crystal; system; functional; remark; E_vac − E_CBM [eV]
PbO (plumbous oxide); nanosheet, in-plane uniaxial ε = +6%, ⊥ shortest lattice translation, other dimensions kept constant; HSE06; -; 1.9
ordered Hf₀.₅Zr₀.₅Se₂; nanosheet, uniaxial ε = +3% along the shortest lattice translation; HSE06; -; 4.9
GeSe; sheet; PBE; -; 3.4
HfW₂S₃Se₃; nanosheet, in-plane strain: +0.5%, biaxial; r2SCAN; doubtful; 5.4
Bi₆SSe₂Te₆; nanosheet; r2SCAN; doubtful; 4.3
Sb₄S₃SeTe₂; nanosheet, uniaxial ε = +2% along the shortest lattice translation; SCAN; doubtful; 4.7
MoSe₂ (molybdenum(IV) selenide); nanosheet, uniaxial ε = +1% along the shortest lattice translation; PBE; -; 3.9
W3S5Se; sheet, +1.5% uniaxial strain along a shortest lattice vector; HSE06@PBE; doubtful; 3.5
GeSnF₂I₂; nanosheet; HSE06; doubtful; 4.1
GeP (germanium monophosphide); nanosheet; r2SCAN+D3(BJ); -; 3.9
CrPSe₄; nanosheet, in-plane strain: +6%, biaxial; LDA; -; 5.4
SnSe₂ (stannic selenide); nanosheet; PBEsol; -; 5.4
W2Se3S; sheet, +2% uniaxial strain along a shortest lattice vector; WC; -; 3.9
ZnSnBr₆; nanosheet; LDA; -; 5.3
HfSSe; nanosheet, uniaxially strained by +1.6% along a shortest lattice vector, transverse dimensions unchanged; SCAN; -; 5.0
PbBr2; sheet, +2.4% biaxial strain in its plane; PBEsol; -; 4.4